Q: What does DFT (LDA) give for AuNi3 (Imm2)?
A: The DOS near EF (about ±0.2 eV) is 1.713 states/eV per atom, the mean magnitude of the group velocity on the Fermi surface is 1.723 10⁵ m/s, the spin polarisation near the Fermi level is -75.30 % and the maximum local spin moment is 0.527 Bohr magnetons.

Q: What does DFT-PBEsol give for CuAu-ordered Ga2AsSb (P-4m2)?
A: The K0 is 59 GPa.